DFT results

Task: estimate the PBE result for PbGe₂Se₃ [P-3m1, #164] (biaxially strained by +1.6% in the (0001) plane).
Answer: energy relative to the unstrained cell 3.313 meV/atom and mean in-plane stress, positive in tension 1.358 GPa

Task: estimate the r2SCAN+rVV10 result for ordered GeS₀.₅Se₀.₅ [Pm, #6] (+3% (001) biaxial strain, out-of-plane dimension fixed).
Answer: energy relative to the unstrained cell 12.01 meV/atom and mean in-plane stress, positive in tension 2.602 GPa